DFT-HSE06 gives an F-decorated As vacancy near the Al2O3 interface on the As-terminated GaAs(001) surface (at a depth of 0.7 Å in GaAs, measured from interface 1 between its upper As-terminated (001) face and Al2O3) (remark: one site in one model; one charge is only metastable; its depth differs with its charge; this method missed its lab check) a transition level above valence band of GaAs (+2/0) of -0.20 eV and a transition level above valence band of GaAs (+1/0) of -0.98 eV.